crystal; space group; theory; remark; excess enthalpy over a mechanical mixture of Pm-3m CsSnI3 and Pm-3m CsSnCl3 [meV atom⁻¹]
CsSnICl2; P4/mmm; r2SCAN; doubtful: the cell and its end members may not have kept one structure; 18.75